Computed values

orthorhombic MoV3(001) surface (Cmcm), 8.6 Å thin film
functional: r2SCAN meta-GGA
surface energy: 2.70 J/m²

Si4CGe3 (P3m1), (11-20) surface, 5.5 Å film
functional: HSE06 hybrid DFT
remark: doubtful: it includes the strain energy of another functional's geometry
surface energy: 0.72 J/m²

tetragonal Ir4FeRu4(100) surface (I4/mmm), 8.0 Å thin film
functional: r2SCAN meta-GGA
surface energy: 3.09 J/m²

tetragonal MoTiNb2C4(100) surface (I-4m2), 6.6 Å thin film
functional: r2SCAN+D3(BJ)-ATM
surface energy: 1.78 J/m²

tetragonal Al4CoSc2Ge2(100) surface (I4/mmm), 6.0 Å thin film
functional: DFT (PBEsol)
surface energy: 1.58 J/m²

zeta′-SnAu5(10-10) surface, 8.8 Å thin film
functional: optPBE-vdW
remark: doubtful: it includes the strain energy of another functional's geometry
surface energy: 0.79 J/m²

trigonal ScY3C2Se2(11-20) surface (P3m1), 5.5 Å thin film
functional: r2SCAN+D3(BJ)-ATM
remark: doubtful: it includes the strain energy of another functional's geometry
surface energy: 1.69 J/m²

orthorhombic NiHfSi3(010) surface (Cmmm), 10.1 Å thin film
functional: HSE06 hybrid DFT
remark: doubtful: it includes the strain energy of another functional's geometry
surface energy: 2.03 J/m²

cubic GaIrFeHf(110) surface (F-43m), 4.3 Å thin film
functional: r2SCAN+SOC
surface energy: 1.81 J/m²

tetragonal Pt8Ta(110) surface (I4/mmm), 5.9 Å thin film
functional: DFT (PBEsol)
surface energy: 2.04 J/m²

Cs2UO4 (I4/mmm), (100) surface, 6.5 Å film
functional: DFT (PBEsol)
surface energy: 0.52 J/m²

orthorhombic ZnCdSSe(100) surface (Pmn2_1), 4.0 Å thin film
functional: r2SCAN meta-GGA
surface energy: 0.34 J/m²

orthorhombic Ga2InN2As(100) surface (Imm2), 5.2 Å thin film
functional: r2SCAN meta-GGA
surface energy: 0.91 J/m²

Ti4AgZn (P4/mmm), (110) surface, 8.3 Å film
functional: BEEF-vdW
remark: doubtful: it includes the strain energy of another functional's geometry
surface energy: 1.94 J/m²

arsenopyrite-type RhP2 (P21/c), (100) surface, 15.8 Å film
functional: rSCAN
remark: doubtful: it includes the strain energy of another functional's geometry
surface energy: 1.15 J/m²

orthorhombic NiRuTi2Ge2(100) surface (Pmn2_1), 5.7 Å thin film
functional: r2SCAN meta-GGA
remark: doubtful: the cells may differ in a second way, such as a distortion that only some of them made, so their differences needn't come from the stated change
surface energy: 2.13 J/m²

tetragonal AlAu3Pd4(100) surface (I4/mmm), 6.1 Å thin film
functional: WC
remark: doubtful: it includes the strain energy of another functional's geometry
surface energy: 1.72 J/m²

tetragonal Sn3RuY(100) surface (I4mm), 9.3 Å thin film
functional: DFT (PBEsol)
remark: doubtful: the cells may differ in a second way, such as a distortion that only some of them made, so their differences needn't come from the stated change
surface energy: 0.79 J/m²

hexagonal Zn5Au(10-10) surface (P-62m), 12.4 Å thin film
functional: DFT (PBEsol)
surface energy: 1.09 J/m²

tetragonal Pd4SiP(110) surface (I4_1/amd), 6.0 Å thin film
functional: r2SCAN meta-GGA
surface energy: 1.05 J/m²

YbPdBi (F-43m), (110) surface, 9.4 Å film
functional: DFT (PBEsol)
surface energy: 0.95 J/m²

tetragonal Mo4Sc3(001) surface (I4/mmm), 12.6 Å thin film
functional: DFT (PBEsol)
surface energy: 0.85 J/m²

MgHfIr2 (P4/mmm), (110) surface, 4.5 Å film
functional: DFT-LDA
remark: doubtful: it includes the strain energy of another functional's geometry
surface energy: 2.34 J/m²

orthorhombic NbTaHf2Ge2(001) surface (Immm), 22.0 Å thin film
functional: r2SCAN meta-GGA
surface energy: 1.90 J/m²